Formula  Space group  Case  Functional  Remark  Substitution energy E_sub [eV]
Ga6P5As  R3  Pb substitutional on Ga (site 3 of 4), 1 in 12  GGA-PBE  -  2.00
Ag3Cu3N2  P-4m2  Cd substitutional on Ag (site 2 of 2), 1 in 12  GGA-PBE  -  0.43
Al5Sb4Bi  I-4m2  Se substitutional on Bi, 1 in 5  r²SCAN  doubtful: it includes the strain energy of another functional's geometry  -0.35
wurtzite InN  -  O substitutional on N, 1 in 18  PBEsol+D3  doubtful: it includes the strain energy of another functional's geometry  -2.16
Cd3Mg3SSe5  P3m1  Cl substitutional on Se (site 2 of 5), 1 in 20  PET-OMat-S (machine-learned potential)  -  -0.10
Ba2ZrPbO6  Fm-3m  Sr substitutional on Ba, 1 in 8  PET-OMat-S (machine-learned potential)  -  0.24
Ge  Ia-3  Ga substituting for Ge, 1 in 32  PET-OMat-S (machine-learned potential)  -  0.09
InGa2Al3As6  Pm  Zn substitutional on Ga (site 1 of 2), 1 in 4  GGA-PBEsol  doubtful  0.76